First-principles data

N-decorated Σ3(111)/[11̄0] coherent twin GB in fcc-Cu, interstitially segregated, 1.51 solute atoms per square nanometre by r2SCAN -> smallest distance between an nitrogen atom and any copper atom 1.91 Å, Bader-analysis charge state of the nitrogen solute (negative = electrons gained) -1.26 e, grain boundary expansion relative to the clean boundary, measured along the boundary normal 0.07 Å
amorphous In-Ga oxide (In:Ga = 1:5), Ga atom (bonded to 4 O; 3.42 Å from the defect) at interstitial H (charge -1; as H on metal; nearest metals Ga at 1.5 Å, Ga at 2.8 Å, Ga at 3.1 Å, Ga at 3.3 Å and In at 3.4 Å) by r2SCAN (remark: such values missed their lab check; a learned potential made the glass; usually not the lowest form at this charge) -> gallium-71 quadrupolar coupling C_Q -15.3 MHz, quadrupolar asymmetry parameter ηQ 0.81
HfZrO4 [Pc], F on O's site next to a vacancy of Zr, an ordered alloy, in its lowest form at each charge by DD-r2SCAN (remark: not checked against measurements) -> ΔV_rel (q = -1, EF = EV) 4.6 Å³, relaxation volume (charge state -1, electron reservoir at the CBM) 2.4 Å³, formation energy shift per percent of tensile biaxial (001) strain, q = -1, at EF = EV 24 meV/%, strain coefficient of the formation energy for uniaxial stress along [100], tension positive, charge state q = -1, EF = VBM 81 meV/%
a-In–Ga–Zn–O with cation ratio In:Ga:Zn = 1:1:2, O atom (neighbours Zn at 1.87 Å (which has 4 O), Zn at 1.92 Å (4 O), In at 2.12 Å (5 O); 3.22 Å from the defect) at an O vacancy (charge +2; the missing O was bonded to 1 In, 1 Ga and 2 Zn; nearest metals Zn at 2.4 Å, Zn at 2.4 Å, Ga at 2.6 Å, Zn at 3.3 Å and Ga at 3.4 Å), broadening width 1 eV, energies corrected to reproduce the experimental peak in ZnO by LAK with a full core hole on r2SCAN geometries (remark: such values missed their lab check; a learned potential made the glass; includes a lasting rearrangement of the glass) -> O K-edge absorption onset at a cross section of 0.25 Mb 531.12 eV, O K-edge XAS centroid (528–548 eV) 538.24 eV, O K-edge XAS peak position (1st of 2 peaks) 534.6 eV, energy of the 2nd of 2 peaks in the O K-edge XANES 539.5 eV
gas-phase dissociative electron attachment e⁻ + MeCH=NH → HCNH + CH3⁻, parent molecule: ethanimine by r2SCAN-D4//ωB97X-D3(BJ) (remark: not checked against measurements) -> thermochemical threshold Eth(0 K) 3.65 eV
an extra Ru atom in amorphous Y2Si2O7, charge 0, mean over cells by HSE06 on r2SCAN geometries (remark: not checked against measurements; a learned potential made the glass; a saddle is unconfirmed) -> effective migration barrier over 10 Å, measured from the lowest site 2.66 eV
TiPt₈ [I4/mmm], structure optimized with r2SCAN by PBEsol + Boltzmann transport with a constant mean free path (remark: not checked against measurements) -> three-axis average of the transverse orbital MR at a field-mean free path product of 100 T nm 3.1 %, three-axis average of the transverse orbital MR at a field-mean free path product of 1000 T nm 61 %, longitudinal orbital magnetoresistance Δρ/ρ at Bℓ = 100 T nm, averaged over three axes 1.4 %, longitudinal orbital magnetoresistance Δρ/ρ at Bℓ = 1000 T nm, averaged over three axes 16 %
polar orthorhombic (Pca21) HfO2 with Ti on 18.8% of the cation sites, stress-free, one quasi-random Hf26Ti6O64 cell, single domain, axis 1 the long one and 3 along the polarization as counted from fluorite by r2SCAN+rVV10 (remark: not checked against measurements) -> elastic stiffness constant C11 286 GPa, elastic stiffness constant C22 386 GPa, elastic stiffness constant C33 379 GPa, elastic stiffness constant C23 110 GPa, elastic stiffness constant C13 60 GPa, elastic stiffness constant C12 96 GPa
a-In–Ga–Zn–O with cation ratio In:Ga:Zn = 2:1:2, O atom (neighbours Ga at 1.81 Å (which has 4 O), In at 2.01 Å (4 O), Zn at 2.02 Å (4 O); 1.88 Å from the defect) at an O vacancy (charge +2; the missing O was bonded to 2 In, 1 Ga and 1 Zn; nearest metals Ga at 2.1 Å, Zn at 2.4 Å, In at 2.4 Å, In at 2.6 Å and Ga at 3.2 Å), broadening width 1 eV, energies corrected to reproduce the experimental peak in ZnO by LAK with a full core hole on r2SCAN geometries (remark: such values missed their lab check; a learned potential made the glass) -> O K-edge absorption onset at a cross section of 0.25 Mb 531.48 eV, O K-edge XAS centroid (528–548 eV) 538.65 eV, O K-edge XAS peak position (1st of 4 peaks) 534.3 eV, energy of the 2nd of 4 peaks in the O K-edge XANES 537.5 eV, O K-edge photoabsorption peak location (no. 3 of 4) 539.4 eV, position of the 4th of 4 absorption peaks at the O K edge 544.8 eV
O₂Si≡Si• centre near the SiO₂/Si(001) interface, model 2, 0.9 Å into the amorphous SiO2 from interface 1, total charge +1, reaction: Si-H + H on an anion → bare Si + H2 by HSE06 (remark: one path at one site in one model; the bonds that change differ from those named; the reactants have a lower arrangement; this method missed its lab check) -> initial-state energy relative to the isolated neutral dangling bond, gas-phase H₂ and a hole at the Si valence-band maximum -0.55 eV
the gas-phase reaction SnMe2(OH)2 → SnMe(OH)2 + Me by PBE0-D3(BJ) -> Sn-C bond length to the leaving ligand in the reactant 2.125 Å, total Wiberg-Mayer bond order to the dissociating ligand 0.86, relaxed bond stiffness (inverse compliance) of the bond being cleaved 225 N/m, atoms-in-molecules (AIM) charge on the leaving ligand in the reactant -0.34 e, electronic dissociation energy to unrelaxed fragments 328 kJ/mol
Pca2_1 ZrO₂ (110) slab in vacuum (8 cation layers), polar axis along c, under +3% biaxial strain, clean surfaces by r2SCAN+rVV10 (remark: not checked against measurements; the k-mesh can miss a band edge) -> mean electron affinity χ of the two faces, referenced to the bulk conduction band minimum 1.83 eV
process e⁻ + Ni(PF₃)₂ → Ni(PF₃) + PF₃⁻ (dissociative attachment, gas phase) by PBE0-D3(BJ)//ωB97X-D3(BJ) (remark: not checked against measurements) -> thermochemical threshold Eth(0 K) 1.89 eV
gaseous AlCl2F, N₂ bath gas at 100 Pa, reactant at 10 Pa by unimolecular rate theory on CCSD(T)//PBE0-D3(BJ) (remark: the same calculation in ωB97M-V missed its lab check on main-group rates) -> common logarithm of the upper bound to the total one-step unimolecular thermal decomposition rate in s⁻¹ at 100 °C -52.8, common logarithm of the upper bound to the total one-step unimolecular thermal decomposition rate in s⁻¹ at 200 °C -38.9, common logarithm of the upper bound to the total one-step unimolecular thermal decomposition rate in s⁻¹ at 300 °C -30.0, common logarithm of the upper bound to the total one-step unimolecular thermal decomposition rate in s⁻¹ at 400 °C -23.7
the bcc W(110) / 3 atomic planes of Ta-terminated rock-salt TaN(111) / bcc W(110) junction, listed from the bottom up, matched at 6:5:6 surface cells, strained by up to 1.3%, each crystal's close-packed rows turned from the last one's by 19° then 19° by PBEsol + Landauer transport (remark: the same calculation in r2SCAN missed its lab check on sharp joins of pure metals; an idealized interface) -> RA 2.24 fΩ m², mean reflection coefficient for electrons 67.0 %, Landauer conductance per unit area 0.2996 ×10¹⁵ S/m²
an isolated pair of neutral La and Ta atoms, lowest electronic state found, relative to the separate atoms by scalar-relativistic ωB97M-V (remark: not checked against measurements) -> pair potential V(r) at r = 0.9 Å 484.0 eV, pair potential V(r) at r = 1 Å 304.0 eV
cleavage of the SO₂(OH)–OH bond in gas-phase H₂SO₄, parent molecule: sulfuric acid by CCSD(T)//ωB97X-D3(BJ) (remark: not checked against measurements) -> bond dissociation energy (BDE) at 0 K 3.89 eV
La-doped wurtzite Al₀.₇₅Sc₀.₂₅N with La on 16.7% of cation sites, uniform switching path through layered-hexagonal, (0001) film, ε_biax = -3%, one quasirandom Al₂₈Sc₁₂La₈N₄₈ cell by r2SCAN+rVV10 -> average anion displacement during polarization switching, measured against the cations 1.287 Å, mean effective charge of an anion over its switching displacement -2.88 e
alpha-quartz silica, C_{Si}-Liᵢ, charge 0, C1 symmetry, local vibrational mode: the highest of 3, mainly a stretch of O-C by r2SCAN (remark: its lab check passed, but had no case like this) -> harmonic frequency 1341 1/cm, harmonic frequency with ¹³C substituted for ¹²C at the defect C atom 1322 1/cm, harmonic LVM frequency with one ¹⁶O located 1.33 Å from the defect C replaced by ¹⁸O 1309 1/cm
scission of the Si-N bond of Si(NH₂)₂F-NHSiH₃ (a Si3N4 model cluster) by HF₂⁻ in aqueous solution, associative pathway, 4 additional explicit waters, etchant concentration 1 mol/L by r2SCAN-D4/SMD//B3LYP-D4 (remark: this method missed its lab check; probably overstates the barrier, as another protonated group would leave first; another path, with a much lower barrier, may be taken instead; ωB97M-V's Si-N barriers are far below those from measured etch rates) -> Gibbs free energy barrier at 25 °C (largest rise from the reactants or any preceding minimum) 49.4 kJ/mol, log₁₀(k_TST/s⁻¹) per bond (25 °C, [etchant] = 1 M) 4.1
MgRh₆P₄ [P6̄m2], structure optimized with r2SCAN by LAK -> Sharvin conductance per unit area through the (0001) plane 0.297 ×10¹⁵ S/m², Sharvin conductance per unit area through the (101̄0) plane 0.294 ×10¹⁵ S/m², Sharvin conductance per unit area through the (112̄0) plane 0.299 ×10¹⁵ S/m², Sharvin conductance per unit area through the (101̄1) plane 0.306 ×10¹⁵ S/m²
dissociation of CH₂C* into CH₂* and C* on Si-terminated RhSi(011) (MnP structure, lattice parameters b < a < c) by optB88-vdW//rev-vdW-DF2 (remark: not checked against measurements) -> reaction energy for separately adsorbed reactants and products 0.97 eV
Hf(NEt2)4 adsorbed on bare β-Mo2N(001), not dissociated, surface concentration 0.69E14 cm-2 by vdW-DF2 (remark: the surface is metastable, as it has a lower form) -> shortest bond from adsorbate Hf to surface N 2.31 Å
an isolated pair of neutral F and Si atoms, lowest electronic state found, relative to the separate atoms by scalar-relativistic ωB97M-V (remark: not checked against measurements) -> pair potential V(r) at r = 0.1 Å 9483.1 eV, pair potential V(r) at r = 0.125 Å 6661.2 eV, pair potential V(r) at r = 0.15 Å 4927.8 eV, pair potential V(r) at r = 0.2 Å 2964.1 eV, pair potential V(r) at r = 0.25 Å 1896.0 eV, pair potential V(r) at r = 0.3 Å 1256.3 eV